First-principles data

Compound; Space group; Method; Formation energy per atom [eV per atom]
Au₂MgLu; Fm-3m, #225; r²SCAN; -0.80
Ni₂NaP; P6₃/mmc, #194; r²SCAN; -0.35
Fe₂N₂H₆S₃; C2, #5; r²SCAN; -0.42
Ni₉Fe₃Mn₂P₇; P-6, #174; r²SCAN; -0.49